Computed values

crystal; system; theory; remark; result
adsorbed CH2CN on Al/Ru-terminated RuAl(110); -; rev-vdW-DF2; this method missed its lab check; E_form (ref. CH4(g), NH3(g), H2(g)) 2.31 eV
atomic N adsorbed on Ru(0001) precovered with 1.3 dmbd per nm²; 1.59 nm² cell, dmbd: 2,3-dimethylbutadiene; optB88-vdW//rev-vdW-DF2; the same calculation in rev-vdW-DF2 missed its lab check on clean surfaces; energy of formation from NH3(g) and H2(g) -0.43 eV
CH3CHOH adsorbed on Rh(111) with a precoverage of 3.0 PF3 nm⁻²; 1.01 nm² cell; r2SCAN+rVV10//rev-vdW-DF2; "the same calculation in rev-vdW-DF2 missed its lab check on clean surfaces; the slab's lower magnetic state isn't used"; "E_form (ref. CH4(g), H2O(g), H2(g)) 1.14 eV; ΔE_ads relative to the clean surface (positive = weaker adsorption) -0.16 eV"
CHOH on F-precovered Ir(211) (12.8 F/nm²); 1.09 nm² cell; rev-vdW-DF2; this method missed its lab check on clean surfaces; "E_form (ref. CH4(g), H2O(g), H2(g)) 0.33 eV; ΔE_ads relative to the clean surface (positive = weaker adsorption) -0.13 eV"
a Si vacancy near the interface of SiO2 on 4H-SiC(1-100); 1.0 Å into the 4H-SiC from interface 1, at a site bonded to 3 C + 1 O, Fermi level at the VBM of 4H-SiC, against Si; HSE; "one site in one model; includes a wider rearrangement of the stack; its rebonding leaves an atom further out short of a bond; not checked against measurements"; defect formation energy in charge state -4 18.99 eV